{"formula": "cubic TcN", "sg": "Pm-3m", "xc": "DFT-PBE", "ρ [g cm⁻³]": 8.509, "mean NN distance [Å]": 2.016, "lattice parameter a [Å]": 4.031, "minimum nearest-neighbour distance for Tc [Å]": 2.016}
{"formula": "trigonal Ti3Nb3Al2C4", "sg": "P-3m1", "xc": "SevenNet-l3i5 (machine-learned potential)", "C44 [GPa]": 78.64, "ν (Hill average)": 0.288, "vL (polycrystal) [km s⁻¹]": 7.321, "speed of sound (shear waves, polycrystal) [km s⁻¹]": 3.997, "elastic Debye temperature θD [K]": 560.8}